DFT results

crystal, symmetry, case, method, result
orthorhombic As3In6P2Sb, Pmm2, -, DFT-PBEsol, E_form -0.16 eV atom⁻¹
monoclinic Nb2Te3, P21/m, "(010)-oriented surface, 8.9 Å film", DFT-PBEsol, surface energy 0.89 J/m²
tetragonal AlGaTe5, I-4, -, hybrid DFT (HSE06), θD^el 180.1 K
rhombohedral BiSiTe3, R-3, "ultrathin sheet, 3 layers", DFT (r2SCAN), ionization potential 5.18 eV